Simulation summary

Crystal  Functional  Remark  Segregation energy relative to the same defect in bulk TaN (negative = favourable) [eV]
diffusion of the Ta vacancy along the (0001) twin boundary in WC-type TaN  RPBE  not checked against measurements  -1.05